Simulation summary

Task: estimate the PBEsol on HSE06 geometries result for a pair made of Nb incorporated on the Hf sublattice and Y incorporated on the Hf sublattice (Nb_Hf–Y_Hf) in monoclinic HfO2 (charge -1, spin 1/2, about C1 symmetry, nucleus: Y with 7 O at 2.17 to 2.36 Å, part of the defect, 3.3 Å from the atom with the most spin) (remark: hardly checked against measurements for such a metal; the isotropic part lacks core polarization).
Answer: isotropic ⁸⁹Y hyperfine coupling a -1.37 MHz and axial ⁸⁹Y hyperfine coupling b (A∥ = a + 2b) -0.17 MHz

Task: estimate the HSE06 hybrid DFT result for a pair made of Y incorporated on the La sublattice and Y incorporated on the La sublattice (Y_La–Y_La) in hexagonal La2O3 (P-3m1) (charge -1, spin 1/2, about C1 symmetry, nucleus: Y with 7 O at 2.23 to 2.78 Å, part of the defect, 7.2 Å from the atom with the most spin) (remark: the defect's images may have set the spin's place; the isotropic part lacks core polarization).
Answer: isotropic ⁸⁹Y hyperfine coupling a 0.12 MHz and axial ⁸⁹Y hyperfine coupling b (A∥ = a + 2b) 0.02 MHz

Task: estimate the DD-PBE0 on HSE06 geometries result for a pair made of Y incorporated on the Al sublattice and Zr incorporated on the Al sublattice (Y_Al–Zr_Al) in wurtzite AlN (charge -1, spin 1, about Cs symmetry, nucleus: Y with 5 N at 2.18 to 2.87 Å, part of the defect, 2.89 Å from the atom with the most spin) (remark: hardly checked against measurements for such a metal; sensitive to the k-mesh; the orbital term is left out, and may be large; the isotropic part lacks core polarization).
Answer: isotropic ⁸⁹Y hyperfine coupling a -9.20 MHz and axial ⁸⁹Y hyperfine coupling b (A∥ = a + 2b) 2.48 MHz

Q: What does PBEsol on HSE06 geometries give for a pair made of N incorporated on the O sublattice and an Y monovacancy (N_O–V_Y) in cubic Y2O3 (Ia-3) (charge -3, spin 1/2, on the Y site with 6 O at a mean 2.28 Å, about C1 symmetry, nucleus: Y with 1 N at 2.23 Å and 5 O at 2.23 to 2.43 Å, 2.23 Å from the atom with the most spin) (remark: the isotropic part lacks core polarization)?
A: The isotropic ⁸⁹Y hyperfine coupling a is 9.06 MHz and the axial ⁸⁹Y hyperfine coupling b (A∥ = a + 2b) is -0.54 MHz.